CCSD(T)//ωB97X-D3(BJ) gives gaseous PCl5 (name: phosphorus pentachloride) (remark: not checked against measurements) an adiabatic ionization energy (the cation is in loosely held pieces) of 9.08 eV, a vertical electron affinity of 1.35 eV, an adiabatic electron affinity of 2.73 eV and an anion vertical detachment energy of 3.73 eV.
r2SCAN ΔSCF on r2SCAN+rVV10 geometries predicts that a surface Ti atom (bonded to 8 Si, and to S of the adsorbate; level with the adsorbate-free surface's top heavy atom) beside intact adsorbed EtSH on bare TiSi2 (001) substrate (C54 phase) (coverage 0.64 per nm²) (remark: its lab check passed, but had no case like this; the thin slab distorts; the surface is metastable, as it has a lower form) has a core-level Ti 2p3/2 binding-energy shift (relative to the substrate's own line) of 0.51 eV, an initial-state part of the Ti 2p3/2 shift (relative to the substrate's own line) of 0.84 eV and a final-state (screening) part of the Ti 2p3/2 shift (relative to the substrate's own line) of -0.33 eV.
ωB97M-V//PBE0-D3(BJ) predicts that the gas-phase reaction ZrI(OMe)3 → ZrI(OMe)2 + OMe (remark: not checked against measurements) has a bond dissociation enthalpy at 298 K of 469.8 kJ/mol, a Gibbs energy of reaction at 298 K and 1 bar of 418 kJ/mol, a Gibbs energy of reaction at 500 K and 1 bar of 380 kJ/mol and a Gibbs energy of reaction at 700 K and 1 bar of 341 kJ/mol.
DFT-PBEsol predicts that the perovskite phase of SrHfO3 ((001) film at +1% biaxial strain, space group Pnma, pseudocubic axes a ≤ b) (remark: not checked against measurements) has a lattice constant a of 4.112 Å, a lattice constant b of 4.112 Å, a lattice constant c of 4.042 Å, a volume per formula unit of 68.36 Å³ and a mean bond angle at the anions that join octahedra of 157.0 degrees.